When Ba$_{2}$PtSi$_{3}$ in Fmmm is calculated with DFT (r2SCAN), the interband part of Im ε(ω) at a photon energy of 3 eV is 11 and the interband part of Im ε(ω) at a photon energy of 5 eV is 6.0.
We ran DFT (r2SCAN) on Al$_{2}$S$_{3}$ (aluminium sulphide) in R$\bar{3}$c and found that its VB1–VB2 splitting is 0.00 eV.
When Ce$_{2}$NCl$_{2}$F in Ibam is calculated with hybrid DFT (HSE06), the calculated minimum direct energy gap is 3.12 eV.
When TaSb$_{3}$S$_{8}$ in R$\bar{3}$m is calculated with r2SCAN+rVV10, the interband part of Im ε(ω) at a photon energy of 3 eV is 4.4 and the interband part of Im ε(ω) at a photon energy of 5 eV is 12.
We ran DFT (r2SCAN) on Fe2Rh3Pt4 in C2/m and found that its Fermi-level density of states g(E$_{F}$) in the presence of SOC is 0.92 per eV per atom and its spin-orbit-corrected cohesive energy E$_{coh}$ is 5.25 eV per atom.
When HfSb in Cmcm is calculated with DFT (r2SCAN), the incompressibility is 105 GPa.
When 4H-strontium manganite is calculated with r2SCAN+U, the average Bader volume of Sr is 15.7 Å^3, the average Bader volume of Mn is 6.4 Å^3 and the average Bader volume of O is 12.1 Å^3.
When Na3Ca3ReO8 in R-3m is calculated with DFT (r2SCAN), the in-plane electron effective mass m*$_{ab}$ is 3.3 m₀ and the c-axis electron effective mass is 7.7 m₀.